First-principles data

When Ca₄SiBr₄ (C2/m) is calculated with r²SCAN+rVV10, the ΔE_f is -1.7 eV atom⁻¹. When C₁₆H₁₂BrFO₂S (P-1) is calculated with r²SCAN+rVV10, the ΔE_f is -0.1 eV atom⁻¹. When Cs₂PbCd₂S₄ (C2/m) is calculated with r²SCAN+rVV10, the ΔE_f is -1.0 eV atom⁻¹. When Fr₂LiBiBr₆ (Fm-3m) is calculated with r²SCAN+rVV10, the ΔE_f is -1.5 eV atom⁻¹. When SrMnO(BO₃) (Pnma) is calculated with r²SCAN+U, the ΔE_f is -2.7 eV atom⁻¹. When Na₃SnSi₃O₉F (C2/m) is calculated with r²SCAN, the ΔE_f is -2.7 eV atom⁻¹. When Sr₂Rh₄BiAs₃ (P-4m2) is calculated with r²SCAN, the ΔE_f is -0.7 eV atom⁻¹. When W₁₃Mn₃ (Amm2) is calculated with r²SCAN, the ΔE_f is 0.1 eV atom⁻¹. We ran r²SCAN on CsRbK₂Sb₂O₅ (Cm) and found that its ΔE_f is -1.6 eV atom⁻¹. We ran r²SCAN+U on CuNi2IrO6 (R3) and found that its ΔE_f is -1.0 eV atom⁻¹. When Tl₃DySb₂S₆ (C2/m) is calculated with r²SCAN+rVV10, the ΔE_f is -0.8 eV atom⁻¹. When AgZn₆Ga (Amm2) is calculated with r²SCAN, the ΔE_f is 0.0 eV atom⁻¹. When Sr5OS4 (I4) is calculated with r²SCAN+rVV10, the ΔE_f is -2.5 eV atom⁻¹. When Na8PbO6 (R-3) is calculated with r²SCAN, the ΔE_f is -1.4 eV atom⁻¹. We ran r²SCAN+rVV10 on Ba₂SrYSe₄ (P2/m) and found that its ΔE_f is -2.3 eV atom⁻¹. We ran r²SCAN on Mg₄PdCu₂ (R-3m) and found that its ΔE_f is -0.2 eV atom⁻¹. When Li₃DyY₂S₆ (C2/m) is calculated with r²SCAN, the ΔE_f is -2.1 eV atom⁻¹. We ran r²SCAN on Sc₆AgGa₃ (P2₁/m) and found that its ΔE_f is -0.4 eV atom⁻¹. We ran r²SCAN+rVV10 on CuZrI₆ (C2) and found that its ΔE_f is -0.7 eV atom⁻¹. When Ba₂InBiAs (P2₁/m) is calculated with r²SCAN+rVV10, the ΔE_f is -1.0 eV atom⁻¹. We ran r²SCAN on HfZr₂Fe₄As₄ (Pm) and found that its ΔE_f is -0.6 eV atom⁻¹. We ran r²SCAN on Zr₄AgIn₅ (P4/mmm) and found that its ΔE_f is -0.3 eV atom⁻¹. When C₁₄H₁₀N₂O₂ (P-1) is calculated with r²SCAN+rVV10, the ΔE_f is -0.1 eV atom⁻¹. We ran r²SCAN on KNiNpS₃ (Cmcm) and found that its ΔE_f is -1.5 eV atom⁻¹.